Calculated properties

According to HSE, Y$_2$NCl$_3$ (space group C2/c, monoclinic) has a magnetic moment of 0.00 μB/atom.

According to r²SCAN, Tl$_7$Sb$_6$S$_{13}$ (space group R-3, rhombohedral) has a magnetic moment of 0.00 μB/atom.

At the GGA-PBE level, KNpO3 (space group Pm-3m) shows a magnetic moment of 0.40 μB/atom.

According to vdW-DF-cx, MgAl2H8 (space group P1) has a magnetic moment of 0.00 μB/atom.

According to HSE, K2NiO2 (space group I4/mmm) has a calculated least direct gap of 4.08 eV.

According to r²SCAN, RbNaN$_2$O$_6$ (space group C2, monoclinic) has a magnetic moment of 0.00 μB/atom.

At the r²SCAN level, Bi$_9$O$_8$Te$_3$ (space group C2/m, monoclinic) shows a volume of 20.7 Å³/atom.

At the r²SCAN+rVV10 level, Eu2O2Br (space group C2/m) shows a formation energy of -3.06 eV/atom.